Calculations on one CH4 molecule in SiO2 in the amorphous state (bottleneck of one cell, ring = 7 Si + 7 O, d(bottleneck center–nearest atom) = 2.26 Å in the unperturbed host, guest–host d_min = 2.13 Å for H···O) with rev-vdW-DF2 on r2SCAN+rVV10 geometries (remark: not checked against measurements; a learned potential made the glass) yield a barrier to permeation (highest point of the easiest path through the glass, relative to the free gas) of 1.53 eV and a barrier to diffusion (highest point of the easiest path through the glass, relative to the lowest site) of 1.73 eV.